At the r2SCAN+rVV10 with HSE06 band edges level, a Se_Te center in t-Te (under the most favourable growth conditions for the dopant, Δμ_Se = -0.06 eV and Δμ_Te = 0 eV relative to the elemental phases) (remark: an unsure finite-size correction; the defect may not keep this charge in a larger cell; not checked against measurements) shows a defect formation energy ΔHD,q (q = -1, EF = EV) of 1.02 eV.